Simulation summary

At the r2SCAN on HSE06 geometries level, a Co atom occupying a Si lattice site in sinoite (disilicon dinitride oxide) (charge -1, spin 2, about C1 symmetry, nucleus: Co with 1 O at 1.79 Å and 3 N at 1.88 Å, part of the defect and with the most spin) shows a net spin on the atom (in its Voronoi cell) of 2.939 electrons.
At the PBEsol on HSE06 geometries level, a Si atom occupying a Ga lattice site paired with a Li atom occupying a Ga lattice site in wurtzite gallium mononitride (charge +1, spin 1, about C1 symmetry, nucleus: Si with 4 N at 1.73 to 1.80 Å, part of the defect, 3.87 Å from the atom with the most spin) (remark: the isotropic part lacks core polarization) shows an isotropic ²⁹Si hyperfine coupling a of 1.17 MHz and an axial ²⁹Si hyperfine coupling b (A∥ = a + 2b) of -0.12 MHz.